First-principles data

1. wurtz-kesterite ZnCu2SiS4: HSE computed least direct gap 3.06 eV; vs experiment: ZnCu2SiS4 (wurtz-stannite, Pmn21): smallest direct gap = 3.39 eV (single crystal, E perpendicular to c, extrapolated to 0 K, piezoreflectance)
2. Na2SrSn (F-43m): HSE computed least direct gap 0.61 eV
3. Ag2BCl5 (P-1): HSE computed least direct gap 3.35 eV
4. CsPrCdTe3 (Cmcm): HSE (remark: 4f levels left out) computed least direct gap 2.26 eV
5. ThSe2O6 (Pnnm, no. 58): HSE computed least direct gap 5.98 eV
6. NaCl-type TlI: GGA-PBE computed least direct gap 2.21 eV; vs experiment: TlI (Cmcm): band gap = 2.8 eV
7. Sn3Ge2Br8 (R-3m, no. 166): HSE computed least direct gap 0.42 eV
8. NaCaP (P4/nmm): HSE computed least direct gap 2.10 eV